Simulation summary

crystal & symmetry & method & result \\
\hline
TaRu3 & I4/mmm & DFT-r2SCAN & average on-site force constant of Ta 160 N/m; average on-site force constant of Ru 167 N/m \\
Ba2OTe & P4/nmm & r2SCAN+rVV10 & average on-site force constant of Ba 81 N/m; average on-site force constant of O 81 N/m; average on-site force constant of Te 49 N/m \\
ReO3Cl & P2_1/c & r2SCAN+rVV10 & average on-site force constant of Re 1154 N/m; average on-site force constant of O 337 N/m; average on-site force constant of Cl 131 N/m \\
LaCo3Cr4O12 & Im-3 & r2SCAN+U & average on-site force constant of La 201 N/m; average on-site force constant of Co 317 N/m; average on-site force constant of Cr 364 N/m; average on-site force constant of O 228 N/m \\
Ba(NO3)Cl & Pnma & DFT-r2SCAN & average on-site force constant of Ba 67 N/m; average on-site force constant of N 935 N/m; average on-site force constant of Cl 56 N/m; average on-site force constant of O 372 N/m \\
Ag2ScAlSe4 & Pmn2_1 & r2SCAN+rVV10 & average on-site force constant of Ag 50 N/m; average on-site force constant of Sc 151 N/m; average on-site force constant of Al 166 N/m; average on-site force constant of Se 125 N/m \\
YFeO4 & I4_1/amd & r2SCAN+U & average on-site force constant of Y 195 N/m; average on-site force constant of Fe 601 N/m; average on-site force constant of O 197 N/m \\
CuCr(PO4)2 & P2_1/m & r2SCAN+U & average on-site force constant of Cu 228 N/m; average on-site force constant of Cr 344 N/m; average on-site force constant of P 883 N/m; average on-site force constant of O 334 N/m \\
C2H7N4SBr & P-1 & r2SCAN+rVV10 & average on-site force constant of C 843 N/m; average on-site force constant of H 256 N/m; average on-site force constant of N 863 N/m; average on-site force constant of S 217 N/m; average on-site force constant of Br 34 N/m \\
Ti2Pd2InSb & I-42d & DFT-r2SCAN & average on-site force constant of Ti 126 N/m; average on-site force constant of Pd 164 N/m; average on-site force constant of In 147 N/m; average on-site force constant of Sb 168 N/m \\
SrCa5Te6 & C2/m & r2SCAN+rVV10 & average on-site force constant of Sr 76 N/m; average on-site force constant of Ca 61 N/m; average on-site force constant of Te 73 N/m \\
half-Heusler TaFeSb & - & DFT-r2SCAN & average on-site force constant of Ta 242 N/m; average on-site force constant of Fe 251 N/m; average on-site force constant of Sb 237 N/m \\
NiCu3 & Pm-3m & DFT-r2SCAN & average on-site force constant of Ni 137 N/m; average on-site force constant of Cu 135 N/m \\
LiMnVF6 & P4_2nm & r2SCAN+U & average on-site force constant of Li 40 N/m; average on-site force constant of Mn 170 N/m; average on-site force constant of V 406 N/m; average on-site force constant of F 112 N/m \\
chalcopyrite copper aluminum ditelluride & - & r2SCAN+rVV10 & average on-site force constant of Cu 68 N/m; average on-site force constant of Al 137 N/m; average on-site force constant of Te 135 N/m \\
Pr2MgNi2 & P4/mbm & DFT-r2SCAN & average on-site force constant of Pr 79 N/m; average on-site force constant of Mg 54 N/m; average on-site force constant of Ni 43 N/m \\
NiRhF6 & R-3 & r2SCAN+U & average on-site force constant of Ni 216 N/m; average on-site force constant of Rh 729 N/m; average on-site force constant of F 149 N/m \\
ZnNiTiO4 & Imma & r2SCAN+U & average on-site force constant of Zn 163 N/m; average on-site force constant of Ni 214 N/m; average on-site force constant of Ti 299 N/m; average on-site force constant of O 210 N/m \\
PtSnO4 & I4_1md & DFT-r2SCAN & average on-site force constant of Pt 646 N/m; average on-site force constant of Sn 430 N/m; average on-site force constant of O 273 N/m \\
tetragonal PbVO3 & - & r2SCAN+U & average on-site force constant of Pb 137 N/m; average on-site force constant of V 477 N/m; average on-site force constant of O 188 N/m \\
Co(O2)F2 & P2/c & r2SCAN+U+rVV10 & average on-site force constant of Co 217 N/m; average on-site force constant of O 404 N/m; average on-site force constant of F 120 N/m \\
Ba3In2P4 & Pnnm & r2SCAN+rVV10 & average on-site force constant of Ba 71 N/m; average on-site force constant of In 114 N/m; average on-site force constant of P 100 N/m \\
antiperovskite Sc3InN & Pm-3m & DFT-r2SCAN & average on-site force constant of Sc 145 N/m; average on-site force constant of In 106 N/m; average on-site force constant of N 169 N/m \\
calcium oxide (CaO) & P6_3/mmc & DFT-r2SCAN & average on-site force constant of Ca 152 N/m; average on-site force constant of O 121 N/m \\
Ba2LaFeO6 & Fm-3m & r2SCAN+U & average on-site force constant of Ba 78 N/m; average on-site force constant of La 235 N/m; average on-site force constant of Fe 424 N/m; average on-site force constant of O 139 N/m \\
LiBaSb & P6_3/mmc & r2SCAN+rVV10 & average on-site force constant of Li 37 N/m; average on-site force constant of Ba 54 N/m; average on-site force constant of Sb 66 N/m \\
beta-CsBiS2 & - & r2SCAN+rVV10 & average on-site force constant of Cs 27 N/m; average on-site force constant of Bi 138 N/m; average on-site force constant of S 80 N/m \\
orthorhombic dinickel germanide & - & DFT-r2SCAN & average on-site force constant of Ni 123 N/m; average on-site force constant of Ge 178 N/m \\
CdC4N2H4Cl2 & C2/m & r2SCAN+rVV10 & average on-site force constant of Cd 105 N/m; average on-site force constant of C 821 N/m; average on-site force constant of N 632 N/m; average on-site force constant of H 232 N/m; average on-site force constant of Cl 57 N/m \\
BiCdSe2I & C2/m & r2SCAN+rVV10 & average on-site force constant of Bi 94 N/m; average on-site force constant of Cd 58 N/m; average on-site force constant of Se 93 N/m; average on-site force constant of I 49 N/m \\
CaLa2SnO6 & R-3 & DFT-r2SCAN & average on-site force constant of Ca 184 N/m; average on-site force constant of La 177 N/m; average on-site force constant of Sn 441 N/m; average on-site force constant of O 159 N/m \\
TbPtSb & F-43m & DFT-r2SCAN & average on-site force constant of Tb 160 N/m; average on-site force constant of Pt 106 N/m; average on-site force constant of Sb 131 N/m \\